When a slab model of the monoclinic HfO2 (-101) surface (P21/c, free-standing, 8 cation layers) (nothing adsorbed on either face) is calculated with one-shot HSE06 on r2SCAN+rVV10 orbitals and geometries (remark: not checked against measurements), the γ_surf (mean of both faces) is 1.5 J/m² and the E_rel (reference: bulk monoclinic P21/c) is 398.5 meV per cation.